Simulation summary

ZnCdMg2O4 in P4/mmm, #123 ((100) biaxial strain, ε = -1%) was studied in mBJ, where its calculated smallest direct gap equals 4.199 eV.
Within PET-MAD-S 1.6 (machine-learned potential), Pd3YGe in P4mm, #99 ((001) biaxial strain, ε = +3%) is found to have an energy relative to the unstrained cell of 11.65 meV/atom and a mean in-plane stress, positive in tension of 3.180 GPa.
Within LDA, hcp zirconium is found to have a lowest optical phonon at the zone centre (negative if imaginary) of 54.40 cm⁻¹.
Within GGA-PBE, Cr2W3Si3 in Cmcm, #63 is found to have a net magnetic moment of 0.0 μB per atom.